First-principles data

1. LiInS2 (space group Cmmm): GGA-PBEsol calculated energy gap 1.8 eV; vs experimental value: LiInS2 (orthorhombic, Pna21): band gap 3.57 eV (direct)
2. orthorhombic Be1 F5 Lu1 (space group Pnma): HSE calculated smallest direct band-gap energy Eg,dir 9.73 eV
3. CrVO4-type InPO4: DD-r2SCANH with spin-orbit coupling DD-r²SCANH direct–fundamental gap difference Eg,dir − Eg 0.32 eV
4. tetragonal Bi1 Li2 Sn1 (space group P4/mmm), pair: Bi Sn: PET-MAD, in a cluster expansion on structures that the potential relaxed and DFT didn't (remark: not scaled to DFT) proportion of anti-site defects at 1000 K (MLIP-based CE, DFT-scaled) 50 %, ordering energy from an MLIP-based cluster expansion, scaled to DFT -4 meV/atom
5. monoclinic Ca1 La2 O6 Sn1 (space group P21/c): r²SCAN cell volume per atom 14 Å3/atom
6. orthorhombic Ag2 O4 Si1 Zn1 (space group C222): r²SCAN net magnetic moment μ 0.0 Bohr magnetons per atom
7. rhombohedral B2 C2 Ti3 (space group R-3m): GGA-PBEsol line resistivity at 8 nm linewidth and 300 K (square cross-section) 40.2 μΩ cm
8. cubic Ge1 Pt1 Te1 (space group P213): r2SCAN+rVV10 net magnetic moment μ 0.0 Bohr magnetons per atom
9. tetragonal Ba1 Bi1 Mg1 Sb1 (space group P4/nmm): r2SCAN+rVV10 density ρ 6.16 g/cm3, ΔE vs. competing phases 7 meV/atom, cohesive energy 3.25 eV per atom, density of states at the Fermi level 0.16 per eV per atom
10. Lu2Si2O7 (space group Fd-3m): r²SCAN ΔHf -3.4 eV per atom
11. rhombohedral Sc1 Se2 Tl1 (space group R-3m): r2SCAN, of the electrons alone refractive index anisotropy (Δn) 0.177, optical refractive index 2.992
12. rhombohedral Na1 Nb3 O9 Zn1 (space group R-3): r²SCAN density ρ 5.07 g/cm3, ΔE vs. competing phases 62 meV/atom, cohesive energy 6.01 eV per atom
13. BaAuTeCl (space group P4/nmm): HSE calculated energy gap 0.5 eV
14. orthorhombic F4 I1 Tl1 (space group Immm): r2SCAN+rVV10 cell volume per atom 18 Å3/atom
15. orthorhombic I1 P1 Zr1 (space group Pmmn): r2SCAN+D4 DOS effective mass of electrons mde 2.60 mₑ, minimum energy separation to the next conduction band for states near the CBM 0.08 eV, smallest principal value of the conduction-band effective mass tensor 0.32 mₑ, maximum directional electron effective mass 2.87 mₑ, energy separation to the next conduction band at the CBM 1.04 eV, hole density-of-states effective mass 0.25 mₑ
16. cubic Cl6 Cr1 Cs2 (space group Fm-3m): r2SCAN+rVV10 cell volume per atom 29 Å3/atom
17. cubic As1 Th1 (space group Fm-3m): r2SCAN+rVV10 density ρ 9.48 g/cm3, ΔE vs. competing phases -220 meV/atom, cohesive energy 6.31 eV per atom, density of states at the Fermi level 0.64 per eV per atom
18. KSeO2F (space group P21/m): r2SCAN+rVV10 density ρ 3.19 g/cm3, ΔE vs. competing phases -22 meV/atom, cohesive energy 3.73 eV per atom
19. rhombohedral In1 O6 Pb2 Ta1 (space group R3): r²SCAN calculated energy gap 3.4 eV
20. orthorhombic Bi2 O4 Pb1 (space group Cmc21): r2SCAN+rVV10 ΔHf -1.3 eV per atom
21. CaC2-type BaO2: DD-r2SCANH with spin-orbit coupling calculated energy gap 5.3 eV
22. tetragonal Cs1 Ga1 I4 (space group I41/a): r2SCAN+rVV10 calculated energy gap 2.8 eV
23. cubic perovskite BaPaO3: r²SCAN net magnetic moment μ 0.0 Bohr magnetons per atom
24. Th2RhSi3 (space group Imm2): r²SCAN net magnetic moment μ 0.0 Bohr magnetons per atom
25. cubic Pb1 Po1 (space group Fm-3m): r2SCAN+rVV10 density ρ 9.54 g/cm3, ΔE vs. competing phases -143 meV/atom, cohesive energy 3.11 eV per atom; vs experimental value: density 9.6 g/cm³ (halite)
26. rhombohedral H6 Mg1 Th1 (space group R-3m): r2SCAN+rVV10 density ρ 5.73 g/cm3, ΔE vs. competing phases 35 meV/atom, cohesive energy 3.19 eV per atom
27. ZrBe2H2 (space group P-3m1): r²SCAN density ρ 4.40 g/cm3, ΔE vs. competing phases 96 meV/atom, cohesive energy 3.91 eV per atom, density of states at the Fermi level 0.03 per eV per atom
28. trigonal Ga7 Li5 Pd4 Zn2 (space group P-3m1): r²SCAN incompressibility 91 GPa
29. tetragonal Ba1 F1 O2 Sc1 (space group P4/mmm): HSE06+D3 cell volume per atom 14 Å3/atom
30. LiAgGe2Te3 (space group R3m): r2SCAN+rVV10 density ρ 6.10 g/cm3, ΔE vs. competing phases 77 meV/atom, cohesive energy 3.15 eV per atom
31. orthorhombic O2 Zr1 (space group Pbcm): r²SCAN high-frequency dielectric constant ε∞ 5.22, frequency of the softest optical mode at the Brillouin-zone center -169 cm⁻¹, frequency of the highest optical mode at the Γ point (LO–TO splitting included) 832 cm⁻¹; vs experimental value: O2 Zr1 (tetragonal, P42/nmc): electronic permittivity 4.9 (orientation average)
32. Li3Cu2P2 (space group P-4m2): r2SCAN, for the best-conducting or the mean polarisation lowest plasmon energy for the most conductive or the average polarisation 1.82 eV